Simulation summary

formula; system; method; remark; log10 of the net rate per site in s⁻¹ at 250 °C, ignoring competing reactions; log10 of the net rate per site in s⁻¹ at 400 °C, ignoring competing reactions; log10 of the net rate per site in s⁻¹ at 550 °C, ignoring competing reactions
a-SiO2 slab with 4.1 surface OH per nm²; "reaction [C11H19O2]* + MoCl5 → Cl* + [C11H19O2]MoCl4 at a full inhibitor layer of 2,2,6,6-tetramethyl-3,5-heptanedione (enol) (bound by Hthd + OH* → C11H19O2* + H2O; 1.4 per nm²), surface cell area 1.45 nm², p = 10 Pa"; transition-state theory on HSE06-D3(BJ)//r²SCAN+rVV10; "not checked against measurements; from a constrained structure, not a true saddle; one patch of a glass that a learned potential made; the final products' energy is unknown; the reference layer relaxed to a lower form; the slab has a lower form; with estimated vibrations"; -33.4; -26.4; -21.8